Calculated properties

When Ba2Cu3O5 (space group C2/m) is calculated with r²SCAN+rVV10, the DOS near E_F (about ±0.4 eV) is 0.304 states/eV per atom.